Computed values

Compound & Case & Theory & Remark & Differential reaction energy per molecule from 3.64 to 4.55 molecules/nm² (negative = favorable) [eV] & Differential reaction energy per molecule from 4.55 to 5.21 molecules/nm² (negative = favorable) [eV] \\
\hline
bare Cu(111) & ordered monolayer of the thiol C11H22S (R-SH → RS* + ½ H2, R = undec-10-enyl) & BEEF-vdW on rev-vdW-DF2 geometries & not checked against measurements; without the metal adatoms that real thiolates bind; a small difference, which magnifies errors & -1.9 & 0.0 \\